DFT results

Compound; Symmetry; Theory; Eg (r2SCAN starting point of G0W0) [eV]
NO₉P₃; Cc, No. 9; derived from DFT (r2SCAN); 2.74